- intermetallic TiW2Al5 (P4/mmm, No. 123), neutral antisite Al on the W sublattice (next to 12 Al), 32-atom supercell, elemental reference states: r2SCAN+SOC defect formation energy 0.4 eV
- InCrS3 (indium chromium sulfide), neutral In vacancy in a sheet, 20-atom supercell, elemental reference states: r²SCAN (remark: doubtful) defect formation energy 4.2 eV
- ordered Sn0.25Si0.75 (P-4m2, No. 115), neutral antisite Sn on the Si sublattice (site 3 of 5), 24-atom supercell, Sn-rich conditions: PET-OMat-S (machine-learned potential) defect formation energy 0.5 eV
- In2Ga2BAs5 (Cm), neutral In interstitial, 50-atom cell, from the pure elements: optPBE-vdW (remark: doubtful: it includes the strain energy of another functional's geometry) defect formation energy 2.2 eV
- intermetallic V2Ru5Ir (Amm2, No. 38), neutral Ir vacancy, 32-atom supercell, elemental reference states: r²SCAN defect formation energy 2.9 eV
- In4GaAl2As7 (indium gallium aluminum arsenide) (R3m, No. 160), neutral In vacancy (site 3 of 4), 42-atom supercell, elemental reference states: r2SCAN+D4 (remark: doubtful: it includes the strain energy of another functional's geometry) defect formation energy 3.5 eV
- intermetallic WRuCu2Al6 (Amm2, No. 38), neutral antisite Ru on the Al sublattice (site 1 of 6), 30-atom supercell, elemental reference states: optB88-vdW (remark: doubtful: it includes the strain energy of another functional's geometry) defect formation energy 0.3 eV
- ordered Cd0.75Zn0.25S0.75Se0.25 (Amm2, No. 38), neutral Cd interstitial, 32-atom supercell, elemental reference states: TM (remark: doubtful: it includes the strain energy of another functional's geometry) defect formation energy 1.9 eV
- Mg2InN (magnesium indium nitride) (R-3m, No. 166), neutral antisite Mg on the In sublattice, 28-atom supercell, elemental reference states: r²SCAN defect formation energy 0.2 eV
- CrPdAu2 (P4/mmm), neutral Pd vacancy, 32-atom cell, from the pure elements: r²SCAN (remark: doubtful: it includes the strain energy of another functional's geometry) defect formation energy 1.2 eV
- LaAgCuGe2 (lanthanum silver copper germanide) (I-4m2, No. 119), neutral La vacancy, 25-atom supercell, elemental reference states: LDA (remark: doubtful: it includes the strain energy of another functional's geometry) defect formation energy 4.7 eV
- intermetallic FrTl2In (P2_1/m, No. 11), neutral Tl vacancy (site 2 of 2), 32-atom supercell, elemental reference states: r²SCAN (remark: doubtful: it includes the strain energy of another functional's geometry) defect formation energy 0.3 eV